When cubic WO3 (+1.5% biaxial strain in the (001) plane) is calculated with PBEsol (remark: without LO-TO splitting), the highest optical phonon frequency at Γ is 568 1/cm. We ran PBEsol+D3(BJ) on α-Al (+1% biaxial strain in the (001) plane) and found that its density of states within about 0.2 eV of the Fermi energy is 0.377 states/eV per atom, its average v_F is 14.85 10⁵ m/s and its mean in-plane normal stress in the tension-positive convention is 2.017 GPa. We ran SevenNet-0 (machine-learned potential) on InGaSb2 (indium gallium antimonide) [P3m1] (+2% biaxial strain in the (0001) plane, other dimensions held) and found that its lowest q = 0 optical phonon frequency ν_opt (minus sign if imaginary) is 42.31 1/cm. When AlIn3O6 [R3] is calculated with rSCAN (remark: doubtful: it includes the strain energy of another functional's geometry), the enthalpy of formation is -2.20 eV/atom. When Cr2SeTe [P-3m1] is calculated with PET-OMat-S (machine-learned potential) (remark: without LO-TO splitting), the highest optical phonon frequency at Γ is 221 1/cm. When NaLi2F3 (sodium lithium fluoride) [I4/mmm] (-2% uniaxial strain along [001]) is calculated with PBE, the calculated min. direct gap is 7.380 eV. We ran LDA on ZrTi2N3 (zirconium titanium nitride) [P-3m1] (at 2.5 GPa) and found that its density of states within about 0.2 eV of the Fermi energy is 0.341 states/eV per atom. We ran LDA on YScIn2N4 (yttrium scandium indium nitride) [P-1] (remark: doubtful) and found that its harmonic average of the effective mass of holes over crystal directions is 0.587 mₑ. When HfTi7Si7Ge [Pm] (at 1.5 GPa) is calculated with r2SCAN, the d_max from Hf to its first coordination shell is 2.831 angstrom and the relative volume change is -0.960 %. We ran PBEsol on Pb3SSe2 [I4/mmm] and found that its ρ_calc is 8.161 g cm⁻³, its mean NN distance is 2.986 angstrom, its unit-cell edge length a is 4.271 angstrom, its c is 18.10 angstrom and its average distance from the Pb site to its 6 nearest neighbors is 3.020 angstrom. We ran PBEsol on tetragonal BaFe2As2 [I4/mmm] (-1.6% uniaxial strain along [001]) and found that its density of states within about 0.2 eV of the Fermi energy is 0.587 states/eV per atom, its E_strain is 0.717 meV atom⁻¹ and its uniaxial stress (tension positive) is -0.899 GPa. We ran PBEsol on Cs2Pb2Cl3Br3 [P4mm] (at 2 GPa) and found that its volume is 35.3 A^3/atom. We ran r2SCAN on NbCo2Al intermetallic [P4/mmm] and found that its lowest q = 0 optical phonon frequency ν_opt (minus sign if imaginary) is 168.0 1/cm. We ran PBEsol on SmLaRh2Pt2 intermetallic [Imm2] and found that its calculated electronic band gap is 0.00 eV. We ran GFN1-xTB (tight binding) on SiC [Imm2] and found that its lowest q = 0 optical phonon frequency ν_opt (minus sign if imaginary) is 181.4 1/cm. We ran LDA on WMoS2Se2 [P3m1] (+1% biaxial strain in the (0001) plane, other dimensions held) (remark: doubtful: the k-points may have missed a band edge, or a crossing of bands) and found that its effective mass of electrons is 0.54 mₑ.